We ran PBEsol on Si substituting for Al in LiRhAl2 (Fm-3m) (1 in 16) and found that its lattice constant a is 5.989 Å, its mean distance from the doped site to its 8 nearest neighbours is 2.542 Å and its change in volume per atom is -0.644 %.
When the (010) surface of Sb4SeTe5 (C2/m) (6.3 Å film) is calculated with PBE (remark: doubtful: it includes the strain energy of another functional's geometry), the surface energy is 0.50 J/m2.
When a neutral P vacancy (next to 2 Al and 2 Ga) in Ga4AlP5 (Imm2) (30-atom cell) is calculated with PBE (remark: doubtful: the moment doesn't fit the electron count, so bands are partly filled on this k-mesh), the net spin moment of the cell is 0.551 μB and the largest spin moment on one atom is 0.044 μB.
We ran PBE on Pb substituting for Tl in Pt5TlSi (P4/mmm) (under +2.25% of biaxial strain in the (001) plane (on the ordered crystal's own axes), 1 in 4) (remark: doubtful) and found that its density of states within about 0.4 eV of the Fermi level is 0.398 states/eV per atom.